Calculated properties

Crystal  Symmetry  System  Theory  Remark  Result
the gas-phase ion-pair formation e⁻ + Mo(CO)(PF3) → Mo(PF3)⁻ + CO⁺ + e⁻  -  -  B2GP-PLYP-D3(BJ)//ωB97X-D3(BJ)  not checked against measurements; a ground state's spin is unsure  thermochemical onset at 0 K 15.25 eV
a-InGaZnO4 obtained at a quenching rate of 270 K ps⁻¹  -  O atom (bonded to 3 In and 1 Zn; 2.89 Å from the defect) at an O vacancy (charge +2; the missing O was bonded to 2 In and 2 Zn; nearest metals In at 2.4 Å, Zn at 2.4 Å, In at 2.4 Å, Zn at 2.5 Å and Zn at 3.2 Å)  r²SCAN  such values missed their lab check; a learned potential made the glass  C_Q (e²qQ/h) of ¹⁷O 3.57 MHz; electric field gradient asymmetry parameter 0.68
gas-phase dissociation V(O)Me2⁻ → V(O)Me + CH3⁻  -  -  ωB97M-V//ωB97X-D3(BJ)  not checked against measurements  ΔE_diss(0 K) 4.06 eV
gaseous Ru(PhEt)(dmbd)  -  name: (2,3-dimethylbutadiene)(ethylbenzene)ruthenium  B2GP-PLYP-D3(BJ)//ωB97X-D3(BJ)  not checked against measurements; the ion is at best metastable  electron affinity (adiabatic) -0.76 eV; vertical detachment energy (VDE) of the anion 0.06 eV
bare Ru(0001)  -  reaction [C2H3O2]* + MoO2Cl2 → Cl* + [C2H3O2]MoO2Cl* at a full inhibitor layer of acetic acid (bound by AcOH → C2H3O2* + ½ H2; 7.6 per nm²), 1.57 nm² cell, gas at 10 Pa  transition-state theory on optB88-vdW//r2SCAN+rVV10  not checked against measurements; a lower path may exist; an unconfirmed saddle; the adsorbed precursor is ionized, so this holds only at about one per cell; with estimated vibrations  log10(k/s⁻¹) from the adsorbed state at 400 °C -0.9
Ag in place of one Rh atom in the top plane of the Rh(100) surface  -  -  r2SCAN+rVV10 on rescaled rev-vdW-DF2 geometries  the same calculation in rev-vdW-DF2 missed its lab check on pure metals  energy to replace one rhodium atom with silver using the elemental solids as reservoirs -0.20 eV; segregation energy ΔE_seg referenced to a like site 3.7 Å beneath the surface (negative values favour this site) -1.31 eV
Σ11 (332)[1-10] symmetric tilt grain boundary in CsCl-type NiAl  -  -  LAK + Landauer transport  the same calculation in r2SCAN missed its lab check on pure metals' clean boundaries  resistance-area product 0.830 fΩ m²; average electron reflection coefficient 47.0 %; area-normalized Landauer conductance 0.5664 ×10¹⁵ S/m²
reaction BF2(NH3)(g) + e⁻ → BF2(g) + NH3⁺(g) + 2e⁻  -  -  B2GP-PLYP-D3(BJ)//ωB97X-D3(BJ)  not checked against measurements  thermochemical onset at 0 K 10.78 eV
ordered Ga0.125Al0.875N  Cm, no. 8  In atom occupying an Al lattice site, an ordered alloy, on the 2a site with 4 N neighbours at a mean 1.90 Å, with the pure elements as reservoirs  HSE  not checked against measurements  energy of defect formation with the Fermi level at the gap centre 3.69 eV; preferred defect charge q with the electron chemical potential at mid-gap 0.00 e; formation energy at the VBM for charge state 0 3.69 eV
first transition state in the aqueous cleavage of the Si-Si bond of SiH2-SiH2 in the ring SiH2(SiH2)3 (a cluster model of amorphous silicon) by F⁻  -  3 further explicit waters, etchant at 1 mol/L, associative path; at this point: Si-F forms  B3LYP-D4/C-PCM  -  interatomic distance r(Si-Si) for the bond to the departing group 2.361 Å; magnitude of the imaginary vibrational frequency 100 1/cm; silicon–fluorine separation along the forming bond 2.248 Å; bond angle between the attacking and departing groups 89 °
gaseous MoCl(CO)⁻  -  quintet, anion of: carbonylchloromolybdenum  B2GP-PLYP-D3(BJ)//ωB97X-D3(BJ)  the triplet is spin-contaminated, so the true gap may differ much  relative electronic energy of the triplet (quintet = 0) 0.38 eV
bare Au(111)  -  ordered monolayer of the phosphonic acid C12H27O3P (R-PO(OH)2 → RPO3H* + ½ H2, R = dodecyl), 4.58 molecules per nm², 1 per cell  optB88-vdW on rev-vdW-DF2 geometries  this kind of calculation missed its lab check; such changes were mostly too negative; noisy by about 0.05 eV; without the herringbone reconstruction  ΔΦ -1.18 eV
Cu2O(100) with a bridging OH density of 5.6 nm⁻², as a model of the native oxide on Cu  -  reaction C6H11* + H2 → C6H12 + H* at a full inhibitor layer of 3-hexyne (bound by hexyne + H* → C6H11*; 2.8 per nm²), 1.43 nm² cell  r2SCAN+rVV10  this method missed its lab check on layers' densities and losses; a spin crossing wasn't calculated  activation barrier relative to the adsorbed state 1.89 eV; transition-state energy relative to the separated reactants 1.84 eV
GaAs  F-43m  slip by 1/2[1-10] on (111), in the shuffle set, under 3% tensile strain along the plane's normal, counting the work against that constant stress  HSE06 on r2SCAN geometries  not checked against measurements; the cell has little or no gap  unstable SFE with out-of-plane relaxation only 1313 mJ/m²
bare Mo(110)  -  surface Mo atom (bonded to 10 Mo, and to 2 C and Co of the adsorbate; 0.2 Å above the adsorbate-free surface's top heavy atom) beside intact adsorbed CoCp2, coverage 0.89 per nm²  r2SCAN on r2SCAN+rVV10 geometries  partly dissociated, with a bond stretched by over 18%  ground-state partial charge on Mo from Bader analysis 0.34 e; final-state Bader charge of Mo, including the core-hole charge -0.11 e
Gd,Ta-codoped polar orthorhombic HfO2 (Pca2₁) with 3.12% Gd and 3.12% Ta on the cation sites  -  stress-free, one quasi-random Hf30GdTaO64 cell, uniform polarization reversal through the tetragonal structure  r2SCAN+rVV10  not checked against measurements  switching barrier Eb 77.3 meV per formula unit; energy difference between the reversed and initial states at fixed dopant positions -2.2 meV per formula unit; ferroelectric polarization Ps along c, half of the total reversal 2P_s 53.8 μC cm⁻²
C  Fd-3m  coherent twin boundary on (111), under 2% compressive biaxial strain in the plane  LDA on r2SCAN geometries  not checked against measurements  fault energy per unit area 45.1 mJ/m²
Nb2O5 with an amorphous structure  -  one Ne atom  r2SCAN+rVV10  not checked against measurements; a learned potential made the glass; in some cells the top is approximate, as no saddle converged  median permeation barrier over 5 cells (highest point on the lowest-barrier path through the glass, relative to the free gas) 0.80 eV; activation energy for permeation with ZPE correction (peak of the most favourable route through the glass, measured from the free gas, median across 5 cells) 0.83 eV; diffusion energy barrier ΔE_diff (top of the easiest pathway through the glass, with the lowest-energy site as zero), median value for 5 cells 0.96 eV; diffusion barrier including zero-point energy, from the lowest-energy site to the top of the easiest path through the glass (median over 5 cells) 0.98 eV
AlRh  Pm-3m, no. 221  self-supporting film (orientation (110), thickness 1.05 nm), 5 atomic layers, with 8 N atoms/nm² adsorbed in an ordered layer on the top face, 300 K, current along [1-10]  PBEsol on rescaled r2SCAN geometries  not checked against measurements; functionals differ widely on its moments  width-normalized ballistic conductance 5.40 G₀/nm; area-specific ballistic conductance G_bal/A 0.398 ×10¹⁵ S/m²; ballistic conductance per area normalized to the bulk value 0.941; conductivity normalised by its bulk value at the same constant τ 0.628; ballistic conductance ratio G/G_clean (same crystallographic direction) 1.02
an O vacancy holding two H in amorphous Ga-Zn oxide (Ga:Zn = 1:5)  -  -  r²SCAN  a learned potential made the glass; not checked against measurements  standard deviation of the minimum single-jump activation energy across sites (H hopping among metals, charge 0) 0.43 eV; standard deviation σ among sites of the smallest one-hop energy barrier for converting two metal-bonded hydrogen atoms into one metal-bonded hydrogen atom and a hydroxyl at charge 0 0.40 eV; SD across sites of the minimum activation barrier for one-step recombination of two metal-bound H into H2 (charge state 0) 0.42 eV
isolated Cd⁰–Sn⁰ atom pair  -  lowest electronic state found, positive if the Sn end is positive  scalar-relativistic r2SCAN  -  dipole at 1.4 Å internuclear separation 0.07 D; dipole at 1.5 Å internuclear separation -0.24 D; dipole at 1.6 Å internuclear separation -0.52 D; dipole at 1.8 Å internuclear separation -0.98 D; dipole at 2 Å internuclear separation -1.35 D; dipole at 2.2 Å internuclear separation -1.64 D
gas-phase reaction Rh(cod)Cp → Rh(cyclo[CH2CH2CHCHCH2CHCHCH]) + CpH  -  cod: 1,5-cyclooctadiene  ωB97M(2)//PBE0-D3(BJ)  the same calculation in ωB97M-V missed its lab check on main-group barriers; the saddle lies below the separated products  enthalpy barrier at 298 K for one step 357.5 kJ/mol
Langmuir–Hinshelwood step ScI3(a) + Al(a) → ScI2(a) + AlI(a) on the Al/Sc-terminated (111) face of Al3Sc  -  -  harmonic transition-state theory on optB88-vdW//rev-vdW-DF2  the same calculation in rev-vdW-DF2 missed its lab check on barriers  log10(kf/s⁻¹) at 200 °C, per site at unit coverages 2.2; log10(kf/s⁻¹) at 300 °C, per site at unit coverages 4.0; log10(kf/s⁻¹) at 400 °C, per site at unit coverages 5.2; log10 of the reverse rate coefficient in s⁻¹ per surface site at 300 °C, for unit coverages of the reacting species 12.1
the aqueous half-reaction [SnCl(H2O)5]³⁺ + 2 e⁻ ⇌ [SnCl(H2O)3]⁺ + 2 H2O  -  -  ωB97M-V/SMD//B3LYP-D4 with 12 explicit outer waters plus a DLPNO-CCSD(T) correction found without them  the method's mean absolute error on like measurements is 0.09 V  E°_red (vs. SHE) 0.25 V